Calculated properties

CaMnTc2O6 in P42/nmc, transition: Néel by r2SCAN+U linear response -> Weiss constant θ from linear-response Jij -530 K
Sr2FeO4 in I4/mmm, transition: Curie by PBE+U linear response -> Weiss constant θ from linear-response Jij 731 K, width of the magnon spectrum calculated by linear response 231 meV
TlMnRhSe3 in R3m, transition: Néel by r2SCAN linear response -> Weiss constant θ from linear-response Jij -727 K